Calculated properties

Si(100)-(2×1):H,NH2 with one of each on every dimer and all NH2 along the same edge of the row, F atom (bonded to Cl; accepting an H bond from N; one of 3 alike) of intact adsorbed ClF3, coverage = 0.85/nm2
functional: r2SCAN on r2SCAN+rVV10 geometries
remark: at best metastable, as a reacted form is lower
initial-state Bader charge of F (no core hole): -0.54 e
difference between the highest and lowest initial-state F 1s shifts of like atoms: 0.30 eV